Calculated properties

## PbGeO<sub>4</sub> (space group I4<sub>1</sub>/a, tetragonal)
r²SCAN+rVV10 results
formation energy per atom: -1.41 eV/atom